Simulation summary

monoclinic Ga2S2Te (Cc, monoclinic), uniaxial [100] strain of -3% / r2SCAN+SOC / energy relative to the unstrained cell 4.159 meV/atom / uniaxial stress, positive in tension -1.760 GPa